Calculated properties

Task: estimate the PBEsol (partly with r2SCAN force constants) + T-matrix and Boltzmann transport result for Pb on the Al site (Pb_Al) in aluminium nitride (q = -1, defect density 1×10²⁰ cm⁻³, without phonon-carrier scattering, orientational average) (remark: the same calculation in r2SCAN missed its lab check on dopants that give free carriers; the defect's scattering is probably a little low).
Answer: relative decrease in lattice thermal conductivity κL at 300 K 73 % and 1/κ_defective − 1/κ_pristine at 300 K 8.6 m K/kW

Q: What does HSE06 (partly with r2SCAN force constants) + T-matrix and Boltzmann transport give for a H interstitial (H_i) in gallium(III) phosphide (defect charge -1, concentration 1e20 cm⁻³, carrier-phonon scattering not included) (remark: the same calculation in r2SCAN missed its lab check on dopants that give free carriers; the defect's scattering is probably a little low; may not be converged in the phonon mesh)?
A: The relative decrease in lattice thermal conductivity κL at 300 K is 63 % and the 1/κ_defective − 1/κ_pristine at 300 K is 15 m K/kW.

Q: What does PBEsol (partly with r2SCAN force constants) + T-matrix and Boltzmann transport give for Sb on P's site in zinc-blende AlP [F-43m] (neutral, 1e20 defects/cm³) (remark: the same calculation in r2SCAN missed its lab check)?
A: The relative decrease in lattice thermal conductivity κL at 300 K is 54 % and the 1/κ_defective − 1/κ_pristine at 300 K is 14 m K/kW.

Q: What does HSE06 (partly with r2SCAN force constants) + T-matrix and Boltzmann transport give for Y on Ga's site in ZnInGaO4 [R3m] (ordered model, neutral, 1e20 defects/cm³, averaged over directions) (remark: the same calculation in r2SCAN missed its lab check; the real, disordered material conducts heat much less well; probably a little high, from the phonon mesh)?
A: The relative decrease in lattice thermal conductivity κL at 300 K is 9.4 % and the 1/κ_defective − 1/κ_pristine at 300 K is 4.1 m K/kW.

Task: estimate the HSE06 (partly with r2SCAN force constants) + T-matrix and Boltzmann transport result for an O interstitial (O_i) in cubic boron nitride (1 × 10²⁰ neutral defects per cubic centimeter) (remark: the same calculation in r2SCAN missed its lab check; from a small supercell, whose images affect the defect strongly).
Answer: relative decrease in lattice thermal conductivity κL at 300 K 49 % and 1/κ_defective − 1/κ_pristine at 300 K 1.1 m K/kW

Q: What does HSE06 (partly with r2SCAN force constants) + T-matrix and Boltzmann transport give for Cr on Al's site in α-Al2O3 [R-3c] (neutral, 3 unpaired electrons, 1e20 defects/cm³, averaged over directions) (remark: the same calculation in r2SCAN missed its lab check; leaves out scattering by the defect's spin or reorientation)?
A: The relative decrease in lattice thermal conductivity κL at 300 K is 5.1 % and the 1/κ_defective − 1/κ_pristine at 300 K is 1.4 m K/kW.

Q: What does r2SCAN + T-matrix and Boltzmann transport give for interstitial F in zinc-blende GeSi [F-43m] (ordered model, charge -1, no free-carrier scattering, 1e20 defects/cm³) (remark: this method missed its lab check on dopants that give free carriers; the real, disordered material conducts heat much less well)?
A: The relative decrease in lattice thermal conductivity κL at 300 K is 32 % and the 1/κ_defective − 1/κ_pristine at 300 K is 3.7 m K/kW.

Q: What does r2SCAN + T-matrix and Boltzmann transport give for Fe on the Hf site (Fe_Hf) in m-hafnium dioxide (q = -1, S = 5/2, n_def = 1×10²⁰ cm⁻³, without phonon–carrier scattering, orientational average) (remark: this method missed its lab check on dopants that give free carriers; the defect's scattering is probably a little low; leaves out scattering by the defect's spin or reorientation; the host's anharmonic force constants fit less well than usual)?
A: The relative decrease in lattice thermal conductivity κL at 300 K is 11 % and the 1/κ_defective − 1/κ_pristine at 300 K is 9.8 m K/kW.

Task: estimate the PBEsol (partly with r2SCAN force constants) + T-matrix and Boltzmann transport result for a Ti interstitial (Ti_i) in 3C-carborundum [#216] (defect charge +4, concentration 1e20 cm⁻³, carrier-phonon scattering not included) (remark: the same calculation in r2SCAN missed its lab check on dopants that give free carriers; the defect's scattering is probably a little low; may not be converged in the phonon mesh; from a small supercell, whose images affect the defect strongly).
Answer: relative decrease in lattice thermal conductivity κL at 300 K 57 % and 1/κ_defective − 1/κ_pristine at 300 K 2.7 m K/kW

Q: What does HSE06 (partly with r2SCAN force constants) + T-matrix and Boltzmann transport give for Ti on the Ga site (Ti_Ga) in monoclinic gallia (direction-averaged, octahedral Ga position, defect charge +1, N_defect = 1 x 10^20 cm^-3, carrier scattering of phonons omitted) (remark: the same calculation in r2SCAN missed its lab check on dopants that give free carriers; the defect's scattering is probably a little low; the change in the bonds probably reaches beyond the atoms calculated; probably a little high, from the phonon mesh)?
A: The relative decrease in lattice thermal conductivity κL at 300 K is 4.0 % and the 1/κ_defective − 1/κ_pristine at 300 K is 2.6 m K/kW.

Q: What does HSE06 (partly with r2SCAN force constants) + T-matrix and Boltzmann transport give for a F substitutional (F_C) in diamond (carbon) (defect conc. 1E20/cm3, q = -1, 2 unpaired e⁻, excl. free-carrier scattering) (remark: the same calculation in r2SCAN missed its lab check on dopants that give free carriers; leaves out scattering by the defect's spin or reorientation; from a small supercell, whose images affect the defect strongly)?
A: The relative decrease in lattice thermal conductivity κL at 300 K is 74 % and the 1/κ_defective − 1/κ_pristine at 300 K is 1.1 m K/kW.

Q: What does r2SCAN + T-matrix and Boltzmann transport give for Si on the Be site (Si_Be) in alpha-beryllia (q = +2, defect density 1×10²⁰ cm⁻³, without phonon-carrier scattering, orientational average) (remark: this method missed its lab check on dopants that give free carriers; the defect's scattering is probably a little low)?
A: The relative decrease in lattice thermal conductivity κL at 300 K is 46 % and the 1/κ_defective − 1/κ_pristine at 300 K is 2.4 m K/kW.

Task: estimate the HSE06 (partly with r2SCAN force constants) + T-matrix and Boltzmann transport result for Si on the Ga site (Si_Ga) in gallium(III) nitride (q = +1, defect density 1×10²⁰ cm⁻³, without phonon-carrier scattering, orientational average) (remark: the same calculation in r2SCAN missed its lab check on dopants that give free carriers; the defect's scattering is probably a little low).
Answer: relative decrease in lattice thermal conductivity κL at 300 K 31 % and 1/κ_defective − 1/κ_pristine at 300 K 1.9 m K/kW

Q: What does PBEsol (partly with r2SCAN force constants) + T-matrix and Boltzmann transport give for Ga on the Ge site (Ga_Ge) in rutile germanium oxide (q = -1, defect density 1×10²⁰ cm⁻³, without phonon-carrier scattering, orientational average) (remark: the same calculation in r2SCAN missed its lab check on dopants that give free carriers; the defect's scattering is probably a little low)?
A: The relative decrease in lattice thermal conductivity κL at 300 K is 3.8 % and the 1/κ_defective − 1/κ_pristine at 300 K is 0.87 m K/kW.

Q: What does PBEsol (partly with r2SCAN force constants) + T-matrix and Boltzmann transport give for a W interstitial (W_i) in elemental silicon (1 × 10²⁰ neutral defects per cubic centimeter) (remark: the same calculation in r2SCAN missed its lab check; from a small supercell, whose images affect the defect strongly)?
A: The relative decrease in lattice thermal conductivity κL at 300 K is 69 % and the 1/κ_defective − 1/κ_pristine at 300 K is 17 m K/kW.

Task: estimate the r2SCAN + T-matrix and Boltzmann transport result for P on the In site (P_In) in indium(III) nitride (q = +2, defect density 1×10²⁰ cm⁻³, without phonon-carrier scattering, orientational average) (remark: this method missed its lab check on dopants that give free carriers; the defect's scattering is probably a little low).
Answer: relative decrease in lattice thermal conductivity κL at 300 K 53 % and 1/κ_defective − 1/κ_pristine at 300 K 9.7 m K/kW